* hexagonal VSi₂: PBEsol (remark: without LO-TO splitting) top zone-centre optical mode 427 cm-1
* ordered Sc₀.₅In₀.₅N (Pmn2₁): PBEsol bulk modulus K 142 GPa